First-principles data

| compound | space group | theory | κ_e (DMFT, 600 K) [W m-1 K-1] |
|---|---|---|---|
| tetragonal Mn5Sn7 | #107 | r2SCAN+DMFT at 600 K with a fixed double counting | 8.14 |